Computed values

| Crystal | Symmetry | Method | Remark | E − E(Ia-3) [meV/atom] |
|---|---|---|---|---|
| Mn2O3 (manganese oxide) | Cmcm | PET-OMat-S (machine-learned potential) | - | 222.1 |
| La2O3 (lanthanum oxide) | P6/mmm | WC | doubtful: it includes the strain energy of another functional's geometry | 242.2 |